[DFT (r2SCAN)] Ca2Rh2ZnSn3 [Cm]: interband ε2 at 3 eV = 10, interband ε2 at 5 eV = 7.3
[DFT (r2SCAN)] MgCuAu2 [P4/mmm]: interband ε2 at 3 eV = 6.0, interband ε2 at 5 eV = 3.4
[DFT (r2SCAN)] Sc4CuAl3 [P4/mmm]: interband ε2 at 0.5 eV = 33, interband ε2 at 0.75 eV = 31, interband ε2 at 1 eV = 27, interband ε2 at 1.25 eV = 28, interband ε2 at 1.5 eV = 22, interband ε2 at 2 eV = 23
[DFT (r2SCAN)] TiCoRhSn [F-43m]: interband ε2 at 0.5 eV = 0.04, interband ε2 at 0.75 eV = 1.1, interband ε2 at 1 eV = 21, interband ε2 at 1.25 eV = 22, interband ε2 at 1.5 eV = 13, interband ε2 at 2 eV = 21
[DFT (r2SCAN)] TaIrGa [P-6m2]: interband ε2 at 3 eV = 22, interband ε2 at 5 eV = 13
[DFT (r2SCAN)] Ti4ZnGaC2 [P-6m2]: interband ε2 at 0.5 eV = 34, interband ε2 at 0.75 eV = 31, interband ε2 at 1 eV = 30, interband ε2 at 1.25 eV = 22, interband ε2 at 1.5 eV = 20, interband ε2 at 2 eV = 14
[DFT (r2SCAN)] MgRh2PdC [P4/mmm]: interband ε2 at 0.5 eV = 41, interband ε2 at 0.75 eV = 41, interband ε2 at 1 eV = 38, interband ε2 at 1.25 eV = 36, interband ε2 at 1.5 eV = 34, interband ε2 at 2 eV = 22
[DFT (r2SCAN)] La8AgZn2 [C2/m]: interband ε2 at 3 eV = 8.2, interband ε2 at 5 eV = 4.1
[DFT (r2SCAN)] ZrNi [Pmma]: interband ε2 at 3 eV = 16, interband ε2 at 5 eV = 12
[DFT (r2SCAN)] Hf3Mo2Ag [P4/mmm]: interband ε2 at 3 eV = 18, interband ε2 at 5 eV = 11
[DFT (r2SCAN)] Mg2IrCu [Fm-3m]: interband ε2 at 0.5 eV = 85, interband ε2 at 0.75 eV = 45, interband ε2 at 1 eV = 31, interband ε2 at 1.25 eV = 27, interband ε2 at 1.5 eV = 18, interband ε2 at 2 eV = 14
[DFT (r2SCAN)] Ti4O3N [Pm-3m]: interband ε2 at 3 eV = 2.3, interband ε2 at 5 eV = 1.0
[DFT (r2SCAN)] Ir2AgB2 [I4/mmm]: interband ε2 at 3 eV = 15, interband ε2 at 5 eV = 8.0
[DFT (r2SCAN)] Pt12In3Sb [P4/mmm]: interband ε2 at 0.5 eV = 23, interband ε2 at 0.75 eV = 26, interband ε2 at 1 eV = 33, interband ε2 at 1.25 eV = 40, interband ε2 at 1.5 eV = 43, interband ε2 at 2 eV = 38
[DFT (r2SCAN)] CuAu6Ga2 [C2/m]: interband ε2 at 0.5 eV = 102, interband ε2 at 0.75 eV = 54, interband ε2 at 1 eV = 31, interband ε2 at 1.25 eV = 22, interband ε2 at 1.5 eV = 17, interband ε2 at 2 eV = 12
[DFT (r2SCAN)] Ni3As [I-4]: interband ε2 at 0.5 eV = 81, interband ε2 at 0.75 eV = 48, interband ε2 at 1 eV = 39, interband ε2 at 1.25 eV = 32, interband ε2 at 1.5 eV = 27, interband ε2 at 2 eV = 19
[DFT (r2SCAN)] Nb14WGa [P4/mmm]: interband ε2 at 3 eV = 18, interband ε2 at 5 eV = 18
[DFT (r2SCAN)] La5Sn3O [P6_3/mcm]: interband ε2 at 3 eV = 11, interband ε2 at 5 eV = 9.0
[DFT (r2SCAN)] ZrNi2Zn [P6_3/mmc]: interband ε2 at 0.5 eV = 76, interband ε2 at 0.75 eV = 49, interband ε2 at 1 eV = 23, interband ε2 at 1.25 eV = 23, interband ε2 at 1.5 eV = 25, interband ε2 at 2 eV = 16
[DFT (r2SCAN)] WPd12 [Im-3]: interband ε2 at 0.5 eV = 131, interband ε2 at 0.75 eV = 63, interband ε2 at 1 eV = 40, interband ε2 at 1.25 eV = 31, interband ε2 at 1.5 eV = 27, interband ε2 at 2 eV = 27
[DFT (r2SCAN)] BaAg2P4 [Fddd]: interband ε2 at 3 eV = 12, interband ε2 at 5 eV = 8.9
[DFT (r2SCAN)] Pt2TiSn [Cmcm]: interband ε2 at 0.5 eV = 37, interband ε2 at 0.75 eV = 31, interband ε2 at 1 eV = 38, interband ε2 at 1.25 eV = 33, interband ε2 at 1.5 eV = 29, interband ε2 at 2 eV = 23
[DFT (r2SCAN)] Ta4Ge2C [Pbam]: interband ε2 at 0.5 eV = 42, interband ε2 at 0.75 eV = 32, interband ε2 at 1 eV = 28, interband ε2 at 1.25 eV = 26, interband ε2 at 1.5 eV = 23, interband ε2 at 2 eV = 21
[DFT (r2SCAN)] Ca3Pt2Zn4 [C2/m]: interband ε2 at 3 eV = 7.5, interband ε2 at 5 eV = 4.0